[BLYP] Ag2TiZrSi4 in P4mm: atomic volume = 17 Å³/atom
[PET-OMat-S+D3(BJ) (machine-learned potential)] HgCd6SeTe6 in R3m: isotropic shear modulus μ (Hill approximation) = 11.04 GPa, Young's modulus E in the Hill approximation = 30.28 GPa, elastic stiffness constant C11 = 58.04 GPa, elastic stiffness constant C12 = 31.45 GPa, elastic stiffness constant C13 = 27.75 GPa, elastic stiffness constant C33 = 64.32 GPa